| compound | space group | system | functional | wire-grid extinction ratio (ER) at λ = 223 nm [dB] | wire grid polarizer transmission (223 nm) [%] |
|---|---|---|---|---|---|
| Mg11V6O26 | P-1 | gap: HSE06, wavelength: 223, period: 100, width: 30, height: 150 | Meep, on r²SCAN+U with the gap of HSE06 | 15.9 | 50 |